ωB97M-V/SMD//B3LYP-D4 run on aqueous exchange reaction with reactants CH3COOH + Ti(OH)3(NHTi(OH)3) and products Ti(OH)3(OC(O)(CH3)) + Ti(OH)3(NH2), non-ionized species at 1 mol·L⁻¹ in pure water, solvent not modeled explicitly (remark: checked against only a few measurements) finished: Gibbs free energy of reaction at 25 °C = -66.1 kJ mol⁻¹, electronic reaction energy = -54.9 kJ mol⁻¹
ωB97M-V/SMD//B3LYP-D4 run on the aqueous reaction HF + [Si(O)(OH)2(OSiH3)]⁻ → SiH3(OH) + [Si(O)F(OH)2]⁻, undissociated molecules at 1 mol/L in pure water, no explicit solvent (remark: checked against only a few measurements; the continuum hydrates HF too weakly; continuum solvation is poor at so high a charge) finished: Gibbs free energy of reaction at 25 °C = -42.9 kJ mol⁻¹, electronic reaction energy = -35.1 kJ mol⁻¹